Simulation summary

HSE06 gives LiBe3O3F [R-3m] a calculated minimum direct band gap of 9.57 eV.